Computed values

| crystal | case | method | remark | ¹⁷O Fermi contact term [MHz] | smallest-magnitude principal value of the ¹⁷O hyperfine tensor [MHz] | principal value of A(¹⁷O) with the second-largest magnitude [MHz] | ¹⁷O hyperfine coupling A$_{zz}$ (largest-magnitude principal value) [MHz] |
|---|---|---|---|---|---|---|---|
| low-density amorphous structure of InGaZnO$_4$ at 4.75 grams per cubic centimetre | O atom (neighbours Zn at 1.89 Å (which has 4 O), Zn at 1.99 Å (4 O), Zn at 2.01 Å (4 O), In at 2.21 Å (5 O); 3.47 Å from the defect) at an O vacancy holding one H (charge 0; as H on metal; the missing O was bonded to 3 In; nearest metals In at 1.8 Å, In at 2.0 Å, In at 2.2 Å, Zn at 3.1 Å and Zn at 3.3 Å) | r2SCAN | not checked against measurements; a learned potential made the glass; it may ionize in a larger cell; this form is never the stable one in HSE06 | -37.0 | -30.5 | -30.6 | -50.0 |